r2SCAN on HSE06 geometries predicts that the (Ge$_{Si}$ + Fe$_{i}$) complex in silicon (charge +1, spin 3/2, about Cs symmetry, nucleus: Fe with 9 Si at 2.41 to 2.79 Å and 1 Ge at 2.83 Å, part of the defect and with the most spin) has a local spin population from Voronoi analysis of 2.577 electrons.
PBEsol on HSE06 geometries gives a Cr$_{Si}$ center in beta-silicon nitride (charge -1, spin 3/2, about Cs symmetry, nucleus: Si with 4 N at 1.70 to 1.75 Å, 3.13 Å from the atom with the most spin, mean of 2 alike) a local spin population from Voronoi analysis of 0.011 electrons.
DD-PBE0 on HSE06 geometries gives a v$_{C}$ center in 4H-silicon carbide (4H polytype, charge +1, spin 1/2, on the quasi-cubic site of C, about Cs symmetry, nucleus: Si with 4 C at 1.88 to 1.90 Å, 3.03 Å from the atom with the most spin, mean of 2 alike) a local spin population from Voronoi analysis of 0.011 electrons.
HSE06 hybrid DFT gives a Mo$_{i}$ center in monoclinic hafnium dioxide (charge -3, spin 1/2, about C1 symmetry, nucleus: Mo with 4 O at 2.10 to 2.23 Å and 6 Hf at 2.55 to 2.75 Å, part of the defect and with the most spin) (remark: this charge is never the stable one) a local spin population from Voronoi analysis of 0.482 electrons, an atomic s spin population ρ$_s$ (PAW sphere) of 0.012 electrons, a p-projected spin magnetization within the atom's PAW sphere of 0.013 electrons, a d-orbital spin population in the atom's PAW sphere of 0.289 electrons and a f-orbital spin population in the atom's PAW sphere of 0.001 electrons.